First-principles data

Compound; Space group; Theory; Shear modulus of elasticity [GPa]; Elastic modulus (E) [GPa]
trigonal Cr2Se2IBr; P3m1; r2SCAN+rVV10; 19; 46
tetragonal Be3Pt4Co; I4/mmm; r2SCAN; 81.4; 217
tetragonal ordered Mg0.2Hg0.8Se; I-4m2; r2SCAN+rVV10; 13; 36
cubic PdNi3H; Pm-3m; PBEsol; 81; 215
V2SiO4; Imma; r2SCAN+U; 94; 242
B2 MnV; -; r2SCAN; 81; 187
orthorhombic Fe2MnN3; Imm2; r2SCAN; 53; 142
monoclinic Pd9Co3Te8; C2; r2SCAN; 30; 79
cubic Ti3LiCN3; Pm-3m; r2SCAN; 199; 475
Au3AlO4; P-1; r2SCAN; 46; 125
hexagonal AlGeSe; P63mc; r2SCAN+rVV10; 23; 56
monoclinic RuGd3O6; P21/c; r2SCAN; 53; 143
tetragonal Th4LaN5; I4/m; r2SCAN; 86; 222
Fe4GeO8; R3m; r2SCAN; 72; 188
triclinic VAg2Cs4PS8; P1; r2SCAN; 6; 16
orthorhombic ReTaB; Pmma; revTPSS; 206; 514
monoclinic ferric titanate (Fe2TiO5); C2/m; r2SCAN+U; 40; 106
monoclinic Mn8Li3O16; Pm; r2SCAN+U; 62; 161
1T-NiLi2O2; -; r2SCAN+U; 83; 206
hexagonal NbTa2Zr6C2N7; P63mc; r2SCAN; 174; 433
monoclinic AlInB2O6; C2/c; r2SCAN; 137; 344
tetragonal Al2RhFe; P4/mmm; r2SCAN; 85; 216
triclinic LiGeTe2; P-1; r2SCAN+rVV10; 14; 34
BaFe4O7; Pmmn; r2SCAN; 36; 97